First-principles data

Formula & Space group & Case & Functional & Remark & Result & measured \\
\hline
palladium hafnium oxide (PdHf$_7$O$_{16}$) & #9 & - & r2SCAN & - & net moment 0.00 μB/atom & - \\
palladium aluminum oxide (Pd$_2$AlO$_6$) & #136 & - & r2SCAN & - & largest atomic moment 0.15 μB; magnetisation 0.13 T; size of the spin polarisation at Fermi level 64 %; lead of parallel spins over the best other order 8 meV per magnetic atom & - \\
Al2Cr3O12 & R-3 & - & r2SCANh & - & net moment 0.00 μB/atom & - \\
iridium palladium platinum silicide (IrPd$_3$Pt$_4$Si$_4$) & #215 & (111) surface & r2SCAN & - & adsorption energy of whole CH4 in r2SCAN -0.12 eV & - \\
Ba$_5$(BO$_3$)$_3$Br & #62 & - & an estimate of Ce³⁺'s light (r2SCAN+U ΔSCF and a learned potential's force constants, scaled to measurement) & - & estimated energy of Ce³⁺'s 5d-4f emission 3.43 eV & - \\
Hg3SiS2F6 & P-3m1 & - & HSE06+D3 & - & calculated least direct gap 4.69 eV; calculated band gap with spin-orbit coupling 4.43 eV; density 6.67 g/cm³; energy above competing phases 6 meV/atom & Hg3SiS2F6 (β, hexagonal): density = 6.82 g/cm³ (calculated from lattice parameters, X-ray) \\
Hf2Al & P63/mmc & (11-20) surface & r2SCAN & - & surface energy 1.92 J/m2 & - \\
barium copper hafnium oxide (Ba$_{24}$CuHf$_5$O$_{36}$) & #2 & - & r2SCAN0 & the magnetic order is undecided & largest atomic moment 0.35 μB; magnetisation 0.01 T & - \\
Hf$_3$Ti$_3$OsBi$_2$ intermetallic & #189 & - & r2SCAN & - & volume 20.4 Å³/atom & - \\
Sr$_2$Ni$_2$SiP & #36 & - & r2SCAN & - & volume 21.2 Å³/atom & - \\
Mg$_5$TeSe$_3$S & #166 & - & r2SCAN & - & bulk modulus 65 GPa & - \\
KSbO3 & R-3 & - & r2SCAN+rVV10 & - & shear modulus 38 GPa; Young's modulus 99 GPa & - \\
bismuth scandium sulfide (BiScS$_3$) & #70 & - & r2SCAN+rVV10 & - & volume 25.1 Å³/atom & - \\
Cu$_2$RhSiSe$_4$ & #121 & - & HSE06 & - & net moment 0.00 μB/atom & - \\
(01$\bar{1}$1) anti-CdI2-type Ti$_2$O surface & - & - & PBEsol & - & surface energy 1.78 J/m2 & - \\
Pd5Au3InSn & C2/m & - & r2SCAN & - & density 13.58 g/cm³; energy above competing phases 12 meV/atom; cohesive energy 4.02 eV/atom; states at Fermi level 0.18 per eV per atom & - \\